First-principles data

[PBEsol] orthorhombic CdSbP (I212121): atomic volume = 26 Å^3/atom